SrHI [P4/nmm, no. 129] | r2SCAN+U, at the excited state's structure | E_CBM − E(Eu²⁺ 5d): 0.91 eV
perovskite KMgF3 [Pm-3m, no. 221] | r2SCAN+U ΔSCF | E_CBM − E(Eu²⁺ 5d): 1.11 eV
K2SiF6 [P-3m1, no. 164] | r2SCAN+U ΔSCF | E_CBM − E(Eu²⁺ 5d): 1.64 eV